According to r2SCAN, a neutral Ni-on-Cu antisite in SrNiCuSi (P-6m2) (32-atom cell) has a DOS near EF (about ±0.4 eV) of 0.469 states/eV per atom.

According to HSE03, an In_{Ir} center in IrCo₂Al₃ (P4/mmm, tetragonal) (1 in 4) has a DOS near EF (about ±0.4 eV) of 0.234 states/eV per atom, a DOS spin polarization near EF of -0.69 % and a maximum local spin moment of 1.168 μ_B.

According to PBEsol, an Oᵢ× center in Ca₂Au₄AgAl₃ (P4̄m2, tetragonal) (30-atom cell) has a DOS near EF (about ±0.4 eV) of 0.398 states/eV per atom.

According to PBEsol, Cu substituting for Mg in Ca2MgZn3 (P63/mmc) (1 in 6) has a DOS near EF (about ±0.4 eV) of 0.540 states/eV per atom.

According to LDA, Au substituting for Ru in Nb6RuIn (Pm-3) (1 in 4) has a DOS near EF (about ±0.4 eV) of 0.931 states/eV per atom.

At the r2SCAN+D3(BJ) level, a Seᵢ× center in Ta₂W₂S₃Se₅ (Pm, monoclinic) (24-atom cell) (remark: doubtful: the cells may differ in a second way, such as a distortion that only some of them made, so their differences needn't come from the stated change) shows a DOS near EF (about ±0.4 eV) of 0.298 states/eV per atom.

At the HSE06 level, a neutral Sr-on-La antisite in Sr2Ca4La (P3m1) (28-atom cell) shows a DOS near EF (about ±0.4 eV) of 1.074 states/eV per atom.

According to HISS, a Va_{Zn}× center (next to 1 Co, 2 Mg and 9 Zn) in MgCoZn₁₁ (P1̄, triclinic) (26-atom cell) has a DOS near EF (about ±0.4 eV) of 0.234 states/eV per atom.